DFT results

formula, space group, system, functional, remark, result
GdCoPb5, P4/mmm, +2% biaxial strain in the (001) plane, DFT-PBEsol, -, "density of states within about 0.2 eV of the Fermi level 0.670 states/eV per atom; spin polarisation near the Fermi level -28.91 %; largest spin moment on one atom 6.924 μB; energy relative to the unstrained cell 5.302 meV/atom; mean in-plane stress, positive in tension 1.686 GPa"
CsLiHg4Bi2, P3m1, -, optPBE-vdW, -, density of states within about 0.2 eV of the Fermi level 0.288 states/eV per atom
Pd₂Pt₂Ni₃, #65, -, DFT (r2SCAN), -, density of states within about 0.2 eV of the Fermi level 1.002 states/eV per atom; spin polarisation near the Fermi level -42.37 %; largest spin moment on one atom 0.915 μB
TaCo₂, #227, -, optPBE-vdW, -, density of states within about 0.2 eV of the Fermi level 1.462 states/eV per atom; spin polarisation near the Fermi level -16.25 %; largest spin moment on one atom 0.294 μB
FeTi₂Si₂, #71, -, vdW-DF-cx, -, density of states within about 0.2 eV of the Fermi level 0.724 states/eV per atom
PdNiInSn, #99, -, DFT (LDA), -, density of states within about 0.2 eV of the Fermi level 0.383 states/eV per atom; mean Fermi velocity 6.666 10⁵ m/s
Fe₅Co₂, #12, under uniaxial strain of +3% in the [010] direction, DFT (r2SCAN), -, density of states within about 0.2 eV of the Fermi level 0.352 states/eV per atom; spin polarisation near the Fermi level -28.08 %; largest spin moment on one atom 2.755 μB
WReSeS₃, -, "two-dimensional (2D) nanosheet, uniaxial strain εxx = +1%, x ∥ shortest lattice vector", DFT (r2SCAN), -, "density of states within about 0.2 eV of the Fermi level 0.525 states/eV per atom; energy relative to the unstrained cell 0.693 meV/atom; uniaxial stress, positive in tension 0.553 N/m"
NbMoN₂, #166, -, DFT (LDA), -, density of states within about 0.2 eV of the Fermi level 0.680 states/eV per atom; mean Fermi velocity 5.242 10⁵ m/s
WGe2, I4/mmm, -, DFT-PBEsol, -, density of states within about 0.2 eV of the Fermi level 0.282 states/eV per atom; mean Fermi velocity 4.626 10⁵ m/s
Hf₆VSb₂, #189, -, BEEF-vdW, -, density of states within about 0.2 eV of the Fermi level 0.809 states/eV per atom
TiNb₃CN₃, #160, -3% biaxial strain parallel to (10-10), DFT (r2SCAN), -, "density of states within about 0.2 eV of the Fermi level 0.342 states/eV per atom; energy relative to the unstrained cell 36.48 meV/atom; mean in-plane stress, positive in tension -18.62 GPa"
NiAgIr₆, #123, -, HSE12s, "doubtful: the run may have ended in a false, metastable or unconverged electronic or spin state", density of states within about 0.2 eV of the Fermi level 0.591 states/eV per atom; spin polarisation near the Fermi level -28.78 %; largest spin moment on one atom 1.362 μB
TiZrCN, #160, under uniaxial strain of -1.6% in the [1-100] direction, DFT-PBEsol, -, "density of states within about 0.2 eV of the Fermi level 0.300 states/eV per atom; mean Fermi velocity 6.648 10⁵ m/s; energy relative to the unstrained cell 3.778 meV/atom; uniaxial stress, positive in tension -6.989 GPa"
Cs2NaNbOBr5, I4mm, -, DFT-PBEsol, "doubtful: the average over energy may be far from the value at the Fermi level itself, and can even change the other way", density of states within about 0.2 eV of the Fermi level 0.465 states/eV per atom
Hf₄Ru₅Ga, #123, -, r2SCAN+SOC, -, density of states within about 0.2 eV of the Fermi level 0.194 states/eV per atom